Simulation summary

crystal	system	theory	remark	Gibbs energy of reaction at 25 °C [kJ/mol]
aqueous-phase reaction between SiHF2(SiH3) and NH2OH forming SiHF2(ONH2) and SiH4	1 mol dm⁻³ in pure water, undissociated forms, no explicit solvent	LC-ωPBE-D3(BJ)/SMD//B3LYP-D4	checked against only a few measurements	-100.9